Simulation summary

When paramontroseite VO<sub>2</sub> (strained +3.6% in shear between [001] and [100]) is calculated with HISS (remark: doubtful), the calculated E<sub>g</sub> is 2.35 eV. In the lab, unstrained VO2 (monoclinic) shows a band gap of 0.7 eV (semiconducting phase below 68 C).

We ran PET-OMat-S (machine-learned potential) on ZnCoLa [P-6m2] and found that its lowest optical phonon frequency at Γ (imaginary shown as negative) is 83.29 cm⁻¹.

When TlKRb<sub>2</sub>I<sub>4</sub> [P2/m] (-1.2% strain applied along the [100] axis) is calculated with r²SCAN, the E(ε) − E(0) is 0.221 meV per atom and the applied uniaxial stress (σ > 0 for tension) is -0.123 GPa.

We ran HSE06 on AlRhF6 [R-3] and found that its bulk modulus is 45 GPa.

We ran LDA on Cd<sub>2</sub>B [P-3m1] (constrained to the Mg<sub>2</sub>B lattice) and found that its DOS within ~0.2 eV of E<sub>F</sub> is 0.296 states/eV per atom.

We ran SCAN on TaAs [P-6m2] and found that its DOS within ~0.2 eV of E<sub>F</sub> is 0.140 states/eV per atom.

When SnCs<sub>2</sub>BrCl<sub>3</sub>I<sub>2</sub> [Fmm2] ((100)-plane biaxial strain: +3%) is calculated with HSE06, the calculated E<sub>g</sub> is 1.88 eV.

We ran PBEsol on InTlCl<sub>3</sub> [R3] ((0001)-plane biaxial strain: -0.75%) and found that its calculated E<sub>g</sub> is 1.77 eV.

When AuZrCl<sub>6</sub> [P-1] is calculated with rVV10, the lowest optical phonon frequency at Γ (imaginary shown as negative) is 53.03 cm⁻¹.

When cubic double perovskite TaScBa<sub>2</sub>O<sub>6</sub> is calculated with PET-OMAD-S (machine-learned potential) (remark: without LO-TO splitting), the highest-frequency Γ mode without LO–TO splitting is 794 cm⁻¹.

When In<sub>4</sub>As<sub>3</sub>Bi [P-43m] is calculated with r²SCAN, the ΔH<sub>f</sub> is -0.28 eV/atom.

We ran r²SCAN on Ca<sub>2</sub>SSe [P-4m2] and found that its calculated minimum direct band gap is 3.582 eV.